First-principles data

| Compound | Symmetry | experiment | Method | Remark | Result |
|---|---|---|---|---|---|
| orthorhombic Nb₂O₅ | Pmmn | Nb2O5 (H, P2/m): highest zone-centre phonon 995 cm⁻¹ (298 K) | r2SCAN | without LO-TO splitting | maximum zone-center phonon frequency (no LO-TO splitting) 977 cm^-1 |
| Ga2Al2AsSb3 | P3m1 | - | HSE06 | doubtful: it includes the strain energy of another functional's geometry | enthalpy of formation -0.28 eV atom⁻¹ |